DFT results

interstitial Cl in amorphous Ga-Zn-O with an Ga/Zn atomic ratio of 1/1, site where it relaxes to chloride at q = -1, with Cl–Zn bonds of 2.39 and 2.41 Å, Fermi level at the CBM, referenced to ½Cl2 | HSE06 (relaxed in HSE06) (remark: a learned potential made the glass; not checked against measurements; one site in one model) | energy required to form the defect in charge state -1 -1.71 eV